First-principles data

Pt2TlBi in P-6m2, (11-20) surface | r2SCAN+rVV10 | E_surf 1.0 J/m²
(001) Ge1 K2 O1 S2 surface in C2/m, no. 12 | r²SCAN | E_surf 0.2 J/m²
(101̄1) C2 In2 Nb1 Ti3 surface in P3m1, no. 156 | r²SCAN | E_surf 2.0 J/m²
(101̄2) Ca1 Cu1 Sb1 surface in P6₃/mmc, no. 194 | r2SCAN+rVV10 | E_surf 0.9 J/m²